Simulation summary

| compound | functional | remark | result |
|---|---|---|---|
| O-assisted conversion of the EtCp ligand on Ru(10-11) (EtCp* + O* → cyclo[C(CH2CH2)CHCHCHCH]* + OH*) | harmonic transition-state theory on r²SCAN+rVV10//rev-vdW-DF2 | the same calculation in rev-vdW-DF2 missed its lab check on barriers | 200 °C forward rate constant per site at unit coverages, log10(k/s⁻¹) -2.6; 300 °C forward rate constant per site at unit coverages, log10(k/s⁻¹) 0.1; 400 °C forward rate constant per site at unit coverages, log10(k/s⁻¹) 2.0; log10 of the reverse reaction rate per site in s⁻¹ at unit coverages and 300 °C 2.0 |
| BH2* → BH* + H* on Mo(111) | harmonic transition-state theory on optB88-vdW//rev-vdW-DF2 | the same calculation in rev-vdW-DF2 missed its lab check on barriers | log10 kf(200 °C) in s⁻¹ 8.6; log10 kf(300 °C) in s⁻¹ 9.4; log10 kf(400 °C) in s⁻¹ 10.0; log10 of the reverse reaction rate per site in s⁻¹ at unit coverages and 300 °C 8.6 |